DFT results

Q: What does r2SCAN meta-GGA give for Pb$_6$S$_2$TeSe$_3$ (space group Cm, No. 8)?
A: The E$_f$ is -0.64 eV/atom.

Task: estimate the DFT (PBEsol) result for BaZrAsPO8 (space group Cm).
Answer: E$_f$ -2.57 eV/atom

Q: What does r2SCAN meta-GGA give for TiW2CN2 (space group Cm)?
A: The E$_f$ is -0.85 eV/atom.

Task: estimate the r²SCAN+D3(BJ) result for MgThBr$_6$ (space group C2/m, No. 12).
Answer: E$_f$ -2.03 eV/atom

Q: What does SCAN give for MgZn$_3$Se$_2$STe (space group Cm, No. 8) (remark: doubtful: it includes the strain energy of another functional's geometry)?
A: The E$_f$ is -0.86 eV/atom.

Task: estimate the revTPSS result for RbPbSbBr$_6$ (space group P312, No. 149) (remark: doubtful: it includes the strain energy of another functional's geometry).
Answer: E$_f$ -1.09 eV/atom

Task: estimate the r2SCAN meta-GGA result for Sc$_2$SnSe$_2$S$_2$ (space group Cm, No. 8).
Answer: E$_f$ -1.58 eV/atom

Q: What does LAK give for Cd4Pd2GaAl (space group P-6m2) (remark: doubtful: it includes the strain energy of another functional's geometry)?
A: The E$_f$ is -0.25 eV/atom.

Q: What does SevenNet-0+D3(BJ) (machine-learned potential) give for LaScGe$_2$O$_7$ (space group C2, No. 5)?
A: The E$_f$ is -2.67 eV/atom.

Q: What does OFR2 give for Ta$_5$Zn (space group P$\bar{6}$2m, No. 189)?
A: The E$_f$ is 0.23 eV/atom.

Q: What does PET-OMat-S+D3(BJ) (machine-learned potential) give for Li$_2$HfI$_6$ (space group R$\bar{3}$, No. 148)?
A: The E$_f$ is -1.37 eV/atom.

Q: What does DFT (PBEsol) give for A15 Cr$_3$Ir?
A: The E$_f$ is -0.07 eV/atom.